* monoclinic RbCl2F (Cm, no. 8), (010)-oriented surface, d_slab = 6.9 Å: r2SCAN meta-GGA VBM depth below vacuum 6.39 eV
* Pb3CdS2Se2 (R-3m), (11-20) surface, 10.4 Å film: HISS+SOC VBM depth below vacuum 5.28 eV
* tetragonal MgSnBi2 (I-42d, no. 122), (110)-oriented surface, d_slab = 14.2 Å: rev-vdW-DF2 VBM depth below vacuum 4.55 eV
* monoclinic LiMgCl2Br (P21/m, no. 11), (001)-oriented surface, d_slab = 9.0 Å: HSE06 hybrid DFT VBM depth below vacuum 8.55 eV
* trigonal SrNiTeO6 (P312, no. 149), (11-20)-oriented surface, d_slab = 5.0 Å: r2SCAN meta-GGA VBM depth below vacuum 6.85 eV
* SnZnO2 (Pm), (010) surface, 5.1 Å film: r2SCAN meta-GGA VBM depth below vacuum 5.18 eV
* orthorhombic Rb2PdF3Cl (Amm2, no. 38), (110)-oriented surface, d_slab = 7.1 Å: vdW-DF3-opt1 VBM depth below vacuum 5.05 eV
* monoclinic Cu2HfS2Se (C2/m, no. 12), (100)-oriented surface, d_slab = 9.2 Å: DFT (PBEsol) VBM depth below vacuum 4.69 eV
* orthorhombic ordered K0.6Na0.4I (Immm, no. 71), (010)-oriented surface, d_slab = 6.8 Å: DFT (PBEsol) VBM depth below vacuum 5.85 eV
* BaTlAs (P3m1), (11-20) surface, 11.5 Å film: r2SCAN meta-GGA VBM depth below vacuum 3.50 eV
* Pb2Cd2SnSe5 (R-3m), (100) surface, 10.7 Å film: r2SCAN meta-GGA VBM depth below vacuum 4.49 eV
* orthorhombic Cs2RbMnO4 (Imm2, no. 44), (100)-oriented surface, d_slab = 9.4 Å: r2SCAN meta-GGA VBM depth below vacuum 3.17 eV
* hexagonal LiAuC2 (P-6m2, no. 187), (11-20)-oriented surface, d_slab = 9.4 Å: HISS+SOC VBM depth below vacuum 6.87 eV
* Bi2Sb4S4Te5, 2D sheet: HSE06 hybrid DFT VBM depth below vacuum 5.42 eV
* monoclinic ZrSnS4 (P21/m, no. 11), 2D sheet, 1L: TASK VBM depth below vacuum 7.11 eV
* orthorhombic MgHg4STe4 (Imm2, no. 44), (100)-oriented surface, d_slab = 9.1 Å: DFT (PBEsol) VBM depth below vacuum 5.04 eV
* orthorhombic InGa2N2As (Imm2, no. 44), (100)-oriented surface, d_slab = 5.2 Å: HSE06 hybrid DFT VBM depth below vacuum 4.66 eV
* orthorhombic ordered Cd0.25Zn0.75S (Pmn21, no. 31), (010)-oriented surface, d_slab = 13.4 Å: r2SCAN meta-GGA VBM depth below vacuum 5.90 eV
* orthorhombic CoPSe (Pca21, no. 29), (010)-oriented surface, d_slab = 11.1 Å: HSE06 hybrid DFT VBM depth below vacuum 5.68 eV
* monoclinic SrCa5Se6 (C2/m, no. 12), (010)-oriented surface, d_slab = 12.6 Å: DFT (PBEsol) VBM depth below vacuum 4.44 eV
* hexagonal K3Bi (P63/mmc), (0001) surface, 10.9 Å film: HISS+SOC VBM depth below vacuum 2.26 eV
* orthorhombic ordered CdS0.75Se0.25 (Pmn21, no. 31), (010)-oriented surface, d_slab = 14.4 Å: DFT (PBEsol) VBM depth below vacuum 5.82 eV
* orthorhombic PbCd4Te5 (Imm2, no. 44), (100)-oriented surface, d_slab = 9.2 Å: HSE12 VBM depth below vacuum 5.47 eV
* trigonal Ga4NP2Sb (P3m1, no. 156), (11-20)-oriented surface, d_slab = 9.5 Å: HSE06 hybrid DFT VBM depth below vacuum 4.94 eV
* KZnP, (11-20) thin film, thickness ≈ 8 Å, Cs substituted for the outermost K: PBEsol+D3(BJ) VBM depth below vacuum 3.04 eV
* monoclinic Na2CN2 (C2/m, no. 12), (010)-oriented surface, d_slab = 14.8 Å: DFT-LDA VBM depth below vacuum 4.57 eV
* orthorhombic InAlAsSb (Pmn21, no. 31), (110)-oriented surface, d_slab = 7.5 Å: DFT (PBEsol) VBM depth below vacuum 4.98 eV
* monoclinic Sc2BiSbTe6 (Pm, no. 6), 2D sheet, 2L: r2SCAN+rVV10 (remark: doubtful) VBM depth below vacuum 6.04 eV
* Pb3S2Br2, (001) film, about 8 Å thick (on the ordered crystal's own axes), with I for the outermost Br: DFT (PBEsol) VBM depth below vacuum 5.36 eV
* Sr5SSe4 (I4/mmm), (100) surface, 8.7 Å film: DFT-LDA VBM depth below vacuum 4.39 eV
* trigonal SrOs2O6 (P-31m, no. 162), (10-11)-oriented surface, d_slab = 10.2 Å: HISS+SOC VBM depth below vacuum 5.02 eV
* monoclinic Zn2Cr3O8 (C2/m, no. 12), (100)-oriented surface, d_slab = 9.5 Å: PBEsol+SOC VBM depth below vacuum 5.28 eV